First-principles data

DFT (PBEsol) run on Fr2CsScF6 (No. 87) finished: average electronic part of the relative permittivity = 2.480, directionally averaged long-wavelength refractive index = 1.575, ne − no = 0.009
DFT (PBEsol) run on LaY3O4F4 (No. 107) finished: average electronic part of the relative permittivity = 3.518, directionally averaged long-wavelength refractive index = 1.876, ne − no = -0.128
DFT (PBEsol) run on SrCaSn2Te4 (No. 10) (remark: doubtful) finished: average electronic part of the relative permittivity = 12.12, directionally averaged long-wavelength refractive index = 3.482
DFT (PBEsol) run on LN-type ZnSnO3, uniaxial strain ε = +3% along [1-100] (remark: doubtful) finished: average electronic part of the relative permittivity = 5.053, directionally averaged long-wavelength refractive index = 2.248
DFT (PBEsol) run on wurtzite ZnTe, (10-10) biaxial strain, ε∥ = +2.4%, ε⊥ = 0 (remark: doubtful) finished: average electronic part of the relative permittivity = 8.934, directionally averaged long-wavelength refractive index = 2.989; vs lab value: unstrained ZnTe (cubic (-43m), F-43m): refractive index 2.91 (at 700 nm); unstrained ZnTe (sphalerite, F-43m): electronic permittivity 7.28
DFT (PBEsol) run on R-Nb2O5, uniaxial strain ε = -3% along [001] finished: average electronic part of the relative permittivity = 5.800, directionally averaged long-wavelength refractive index = 2.408; vs lab value: unstrained Nb2O5 (B, C2/c): refractive index 2.64 (at 632.8 nm)
DFT (r2SCAN) run on Cs3LaSc2S6 (Cm) finished: average electronic part of the relative permittivity = 4.983, directionally averaged long-wavelength refractive index = 2.232
DFT (PBEsol) run on RbLiZnSe2 (No. 119) finished: average electronic part of the relative permittivity = 5.266, directionally averaged long-wavelength refractive index = 2.295, ne − no = -0.182
DFT (r2SCAN) run on CsRbCaClI3 (No. 44) finished: average electronic part of the relative permittivity = 2.859, directionally averaged long-wavelength refractive index = 1.691
DFT (PBEsol) run on InGaSTe2 (Cc), -1% biaxial strain in the (001) plane (remark: doubtful) finished: average electronic part of the relative permittivity = 9.152, directionally averaged long-wavelength refractive index = 3.025
DFT (PBEsol) run on Ag4TiTe3S (No. 8) (remark: doubtful) finished: average electronic part of the relative permittivity = 10.49, directionally averaged long-wavelength refractive index = 3.238
SOGGA run on γ-LiBO2 finished: average electronic part of the relative permittivity = 2.989, directionally averaged long-wavelength refractive index = 1.729, ne − no = 0.021
DFT (PBEsol) run on BeZnCd2Se4 (No. 111) (remark: doubtful) finished: average electronic part of the relative permittivity = 7.294, directionally averaged long-wavelength refractive index = 2.701
DFT (r2SCAN) run on NaCd2InSe3S (No. 8) finished: average electronic part of the relative permittivity = 5.448, directionally averaged long-wavelength refractive index = 2.334
DFT (PBEsol) run on RbPN2 (No. 140) (remark: doubtful) finished: average electronic part of the relative permittivity = 3.453, directionally averaged long-wavelength refractive index = 1.858
DFT (PBEsol) run on AgCu2PS4 (No. 31), uniaxial strain ε = +2.4% along [010] (remark: doubtful) finished: average electronic part of the relative permittivity = 9.440, directionally averaged long-wavelength refractive index = 3.072
DFT (PBEsol) run on Ba4SeS3I4 (No. 5) finished: average electronic part of the relative permittivity = 4.713, directionally averaged long-wavelength refractive index = 2.171
DFT-LDA run on Ca3N2 (R-3c) (remark: doubtful) finished: average electronic part of the relative permittivity = 6.909, directionally averaged long-wavelength refractive index = 2.628
DFT (r2SCAN) run on RbCs3KF5 (No. 8) finished: average electronic part of the relative permittivity = 2.188, directionally averaged long-wavelength refractive index = 1.479
DFT (r2SCAN) run on BeMg2CdTe4 (No. 111) finished: average electronic part of the relative permittivity = 6.056, directionally averaged long-wavelength refractive index = 2.461, ne − no = -0.043
r2SCAN+D3(BJ) run on BaSrCa2Zn2Te6 (No. 38) finished: average electronic part of the relative permittivity = 6.558, directionally averaged long-wavelength refractive index = 2.561
DFT (r2SCAN) run on Ag3Au3H4F2 (No. 8) finished: average electronic part of the relative permittivity = 9.654, directionally averaged long-wavelength refractive index = 3.107
DFT (PBEsol) run on CaAg2SiSTe3 (No. 8) (remark: doubtful) finished: average electronic part of the relative permittivity = 9.000, directionally averaged long-wavelength refractive index = 3.000
N12 run on Ba2CaSrTaNbO9 (No. 156) finished: average electronic part of the relative permittivity = 4.264, directionally averaged long-wavelength refractive index = 2.065, ne − no = -0.084
DFT (PBEsol) run on K2HSI (No. 11) finished: average electronic part of the relative permittivity = 2.976, directionally averaged long-wavelength refractive index = 1.725
DFT (r2SCAN) run on Be2Sn2P3As (No. 5), +1.2% (001) biaxial strain (remark: doubtful) finished: average electronic part of the relative permittivity = 10.28, directionally averaged long-wavelength refractive index = 3.206
DFT (PBEsol) run on Na2In2OSe3 (No. 5) (remark: doubtful) finished: average electronic part of the relative permittivity = 5.503, directionally averaged long-wavelength refractive index = 2.346
DFT (PBEsol) run on HgGaAlTeSe3 (P1) (remark: doubtful) finished: average electronic part of the relative permittivity = 8.787, directionally averaged long-wavelength refractive index = 2.964
DFT (r2SCAN) run on AlPS2TeSe (No. 1), superlattice period 1 + 1 finished: average electronic part of the relative permittivity = 5.894, directionally averaged long-wavelength refractive index = 2.428
DFT-LDA run on GaPbIO6 (No. 149), (0001) biaxial strain, ε∥ = +1%, ε⊥ = 0 finished: average electronic part of the relative permittivity = 4.581, directionally averaged long-wavelength refractive index = 2.140
DFT (PBEsol) run on Ag2ScGaSe2Te2 (C2) (remark: doubtful) finished: average electronic part of the relative permittivity = 9.585, directionally averaged long-wavelength refractive index = 3.096
r2SCAN+D3(BJ)-ATM run on LuSc3O6 (No. 146) finished: average electronic part of the relative permittivity = 4.302, directionally averaged long-wavelength refractive index = 2.074, ne − no = -0.070